Simulation summary

SrB6 [Pm-3m] was studied in r²SCAN, where its ε2 at 0.5 eV excluding the intraband (Drude) term equals 0.00, its ε2 at 0.75 eV excluding the intraband (Drude) term equals 0.00, its ε2 at 1 eV excluding the intraband (Drude) term equals 0.01, its ε2 at 1.25 eV excluding the intraband (Drude) term equals 0.02, its ε2 at 1.5 eV excluding the intraband (Drude) term equals 0.03 and its ε2 at 2 eV excluding the intraband (Drude) term equals 0.20.